Calculated properties

| compound | symmetry | system | functional | remark | mean nearest-neighbour (NN) spacing [angstrom] | distance between the top and bottom atomic planes of the slab [angstrom] | minimum distance between any two atoms [angstrom] |
|---|---|---|---|---|---|---|---|
| MnGaGe | P4/nmm, no. 129 | (001) face, t_film = 17.6 Å | DFT-PBE | - | 2.579 | 15.70 | 2.513 |
| TaW2 | Fmmm, no. 69 | (001) face, t_film = 13.5 Å | DFT-PBEsol | - | 2.710 | 11.16 | 2.696 |
| TiCrAlC | P-3m1, no. 164 | (10-10) face, t_film = 5.1 Å | DFT-PBE | doubtful | 2.150 | 6.109 | 1.918 |
| rock salt TiC | - | (110) face, t_film = 6.1 Å | DFT-PBE | - | 2.031 | 4.464 | 2.009 |
| Au2CuSn | P4mm, no. 99 | (110) face, t_film = 5.0 Å | DFT-PBEsol | - | 2.716 | 2.764 | 2.651 |
| ferroelectric orthorhombic ZrO2 | - | (100) face, t_film = 8.0 Å | DFT-PBE | - | 2.019 | 7.391 | 1.991 |
| HfZrSi4 | Pmma, no. 51 | (100) face, t_film = 5.5 Å | DFT-PBE | - | 2.542 | 3.878 | 2.373 |
| Cd2SSe | P63mc, no. 186 | (10-10) face, t_film = 3.7 Å | DFT-r2SCAN | - | 2.491 | 2.868 | 2.455 |